DFT results

crystal & space group & system & method & remark & result \\
\hline
tetragonal lithium iron arsenide(100) & P4/nmm, no. 129 & 7.6 Å thick film & GGA-PBE & doubtful & density of states within about 0.2 eV of the Fermi level 0.678 states/eV per atom \\
akimotoite (magnesium metasilicate) & - & (11-20) face, 7.2 Å thick film & GGA-PBE & - & surface energy 1.29 J/m² \\
21R-silicon carbide & R3m, no. 160 & substitutional Al impurity at the Si site (site 5 of 7), 4.76% Al-doped & GGA-PBEsol & doubtful & net spin moment of the cell 0.161 μB; largest spin moment on one atom 0.030 μB \\
monoclinic Bi$_2$YSbS$_6$ & Cm, no. 8 & substitutional Br impurity at the S site (site 4 of 6), 16.7% Br-doped & PBE+D3(BJ) & - & lattice constant a 18.93 Å; lattice constant b 3.967 Å; lattice constant c 7.050 Å; mean distance from the doped site to its 6 nearest neighbours 3.208 Å; change in volume per atom 5.755 % \\
rutile hafnium oxide(100) & - & 12.1 Å thick film & GGA-PBEsol & doubtful: it includes the strain energy of another functional's geometry & surface energy 1.39 J/m² \\
Cr3Si-type trimolybdenum silicide & - & - & GGA-PBE & - & density of states within about 0.4 eV of the Fermi level 0.496 states/eV per atom \\
HfSTe & P3m1 & sheet, 2 layers & PBE+D3(BJ) & - & cleavage energy 0.44 J/m² \\
Zr2Fe & I4/mcm & neutral Fe interstitial, 24-atom cell & GGA-PBEsol & - & density of states within about 0.4 eV of the Fermi level 1.040 states/eV per atom \\